First-principles data

With r2SCAN+U, we obtain for rhombohedral Fe1 K1 O6 Se2 in R3̄, #148 a formation energy of -1.35 eV per atom. Calculations on monoclinic Ag2 Fe1 Mn3 Ni3 O24 P6 Pd1 in C2, #5 with r2SCAN+U yield a shear modulus of 48 GPa. Calculations on hexagonal C1 Hf1 Lu1 Pb1 in P6₃mc, #186 with PBEsol yield a formation energy of -0.67 eV per atom. With r2SCAN, Reuss's bound at 300 K, we obtain for ScTaMn3Co in P213 a Reuss bulk modulus at 300 K by r2SCAN of 103.2 GPa.